[r2SCAN] Zr-Pd-Cu compound Zr2Pd3Cu (P4mm): real part of the relative permittivity at 633 nm = 11, optical dielectric constant (imaginary part, 633 nm) = 9.9
[r2SCAN] Ni-Ir-Zn compound Ni6IrZn5 (Immm): real part of the relative permittivity at 633 nm = -13, optical dielectric constant (imaginary part, 633 nm) = 21
[r2SCAN] Th-Rh-Ga compound ThRh2Ga (P63/mmc): real part of the relative permittivity at 633 nm = 3.0, optical dielectric constant (imaginary part, 633 nm) = 19
[r2SCAN+rVV10] thallium europium sulfide (TlEuS2) (R-3m): real part of the relative permittivity at 633 nm = 4.2, optical dielectric constant (imaginary part, 633 nm) = 1.3
[r2SCAN] La-Mg-Cu compound LaMgCu10 (Pmmm): real part of the relative permittivity at 633 nm = -11, optical dielectric constant (imaginary part, 633 nm) = 13
[r2SCAN] Zn-In-Ga compound Zn2In3Ga4 (P-1): real part of the relative permittivity at 633 nm = -27, optical dielectric constant (imaginary part, 633 nm) = 38
[r2SCAN] Ni5Al3Si2 (Cmcm): real part of the relative permittivity at 633 nm = -2.4, optical dielectric constant (imaginary part, 633 nm) = 11
[r2SCAN] Zr4PN3 (P63/mmc): real part of the relative permittivity at 633 nm = -20, optical dielectric constant (imaginary part, 633 nm) = 21
[r2SCAN] Li-Mg-Pt compound LiMg2Pt5 (I4/mmm): real part of the relative permittivity at 633 nm = -4.7, optical dielectric constant (imaginary part, 633 nm) = 17
[r2SCAN] yttrium nickel germanide (YNi2Ge2) (I4/mmm): real part of the relative permittivity at 633 nm = 0.30, optical dielectric constant (imaginary part, 633 nm) = 9.6
[r2SCAN] Ca-Ag-In compound Ca2Ag2In (Immm): real part of the relative permittivity at 633 nm = -12, optical dielectric constant (imaginary part, 633 nm) = 9.3
[r2SCAN] lanthanum aluminum oxide (La4Al3O10) (I4/mmm): real part of the relative permittivity at 633 nm = 3.1, optical dielectric constant (imaginary part, 633 nm) = 1.7
[r2SCAN] strontium palladium arsenide (SrPdAs2) (Cmcm): real part of the relative permittivity at 633 nm = -4.0, optical dielectric constant (imaginary part, 633 nm) = 9.3
[r2SCAN] yttrium aluminum silicide (Y2AlSi2) (Immm): real part of the relative permittivity at 633 nm = 5.3, optical dielectric constant (imaginary part, 633 nm) = 20
[r2SCAN] HfCu3 (Pmmn): real part of the relative permittivity at 633 nm = 1.0, optical dielectric constant (imaginary part, 633 nm) = 15
[r2SCAN] Ca-Pt-In compound CaPt3In2 (P6/mmm): real part of the relative permittivity at 633 nm = -8.0, optical dielectric constant (imaginary part, 633 nm) = 14
[r2SCAN] palladium copper gallium phosphide (Pd4CuGaP) (P4/mmm): real part of the relative permittivity at 633 nm = -3.5, optical dielectric constant (imaginary part, 633 nm) = 20
[r2SCAN] ordered YSe0.8S0.2 (I4/mmm): real part of the relative permittivity at 633 nm = -6.1, optical dielectric constant (imaginary part, 633 nm) = 3.3
[r2SCAN] Ta-W-Ga compound Ta6W5Ga (Immm): real part of the relative permittivity at 633 nm = -0.15, optical dielectric constant (imaginary part, 633 nm) = 27
[r2SCAN] Hf-Pd-Zn compound Hf2Pd3Zn (P4mm): real part of the relative permittivity at 633 nm = 8.0, optical dielectric constant (imaginary part, 633 nm) = 14
[r2SCAN] Ni2Bi3 (R-3c): real part of the relative permittivity at 633 nm = -8.1, optical dielectric constant (imaginary part, 633 nm) = 23
[r2SCAN] ordered TaW0.8Mo0.2 (P4/mmm): real part of the relative permittivity at 633 nm = -3.2, optical dielectric constant (imaginary part, 633 nm) = 15
[r2SCAN] Mg-Rh-Al compound MgRh2Al2 (P4/mbm): real part of the relative permittivity at 633 nm = -7.3, optical dielectric constant (imaginary part, 633 nm) = 13
[r2SCAN] Co2Pd6Cu (P-6m2): real part of the relative permittivity at 633 nm = -11, optical dielectric constant (imaginary part, 633 nm) = 21